* AlN:Ca,Si (16.7 and 16.7 cat%, respectively), layered hexagonal structure with the layers fixed flat, ε_xx = ε_yy = -1% referred to the wurtzite phase's (0001) plane, one SQS realization, Al32Ca8Si8N48: DFT (r2SCAN) (remark: not checked against measurements) a 3.154 Å, lattice parameter c 5.140 Å